Ni3Sn-type Al3La was studied in DFT (PBEsol), where its logarithmic mean energy of the phonons that couple equals 21.0 meV and its product of λ and the phonons' mean square energy equals 178 meV².
Ac2BiTe (space group R-3m) was studied in DFT (PBEsol), where its logarithmic mean energy of the phonons that couple equals 8.7 meV and its product of λ and the phonons' mean square energy equals 26 meV².
AgPt2Ra2 (space group Immm, orthorhombic) was studied in DFT (PBEsol), where its logarithmic mean energy of the phonons that couple equals 6.7 meV and its product of λ and the phonons' mean square energy equals 19 meV².
CuSe (space group F-43m, cubic) was studied in DFT (PBEsol), where its logarithmic mean energy of the phonons that couple equals 8.5 meV, its London penetration depth without defects equals 43 nm, its coherence length without defects equals 322 nm, its spread of the superconducting gap over the Fermi surface equals 34 % and its product of λ and the phonons' mean square energy equals 120 meV².
Within DFT (PBEsol), Nb3H (space group I-4m2) is found to have a logarithmic mean energy of the phonons that couple of 16.4 meV, a London penetration depth without defects of 41 nm, a coherence length without defects of 121 nm, a spread of the superconducting gap over the Fermi surface of 35 % and a product of λ and the phonons' mean square energy of 671 meV².
Within DFT (PBEsol), TaPaC2 (space group R-3m, rhombohedral) is found to have a logarithmic mean energy of the phonons that couple of 28.3 meV and a product of λ and the phonons' mean square energy of 487 meV².
BiAuLi (space group F-43m, cubic) was studied in DFT (PBEsol), where its logarithmic mean energy of the phonons that couple equals 8.4 meV, its London penetration depth without defects equals 41 nm, its coherence length without defects equals 4237 nm and its product of λ and the phonons' mean square energy equals 90 meV².
Within DFT (PBEsol), SnGaSr2 (space group Amm2, orthorhombic) is found to have a logarithmic mean energy of the phonons that couple of 9.9 meV and a product of λ and the phonons' mean square energy of 28 meV².
LuPtSn (space group P-62m) was studied in DFT (PBEsol), where its logarithmic mean energy of the phonons that couple equals 7.7 meV and its product of λ and the phonons' mean square energy equals 32 meV².
NbAs2S2 (space group R3m, rhombohedral) was studied in DFT (PBEsol), where its logarithmic mean energy of the phonons that couple equals 17.5 meV, its London penetration depth without defects equals 79 nm, its coherence length without defects equals 60 nm, its spread of the superconducting gap over the Fermi surface equals 135 % and its product of λ and the phonons' mean square energy equals 393 meV².
Within DFT (PBEsol), AlB2-type YB2 (space group P6/mmm, hexagonal) is found to have a logarithmic mean energy of the phonons that couple of 39.9 meV, a London penetration depth without defects of 44 nm, a coherence length without defects of 1399 nm and a product of λ and the phonons' mean square energy of 957 meV².
Within DFT (PBEsol), Tl2Hg2K (space group I4/mmm, tetragonal) is found to have a logarithmic mean energy of the phonons that couple of 2.3 meV, a London penetration depth without defects of 64 nm, a coherence length without defects of 82 nm, a spread of the superconducting gap over the Fermi surface of 38 % and a product of λ and the phonons' mean square energy of 26 meV².